First-principles data

At the RPBE ΔSCF on r2SCAN+rVV10 geometries level, an F atom (bonded to C, and to Mo of the surface; one of 3 alike) of intact adsorbed hexafluorobutadiene on Mo(110)-(2×1) with 0.5 ML of O in threefold hollow sites (0.89 nm⁻² coverage) (remark: its lab check passed, but had no case like this; a bond of the surface opens) shows a F 1s core-level binding energy (CLBE, Fermi-level reference, aligned to one measured peak) of 685.85 eV.